Ca2ZnP2 (Cmc21) | r2SCAN | electron polaron coupling constant α: 0.746 | polaron binding energy for electrons: 29 meV | m*_pol (electron): 0.43 m0 | hole Fröhlich parameter α_h: 0.796 | binding energy of the hole polaron: 31 meV | polaron-renormalized hole effective mass: 0.53 m0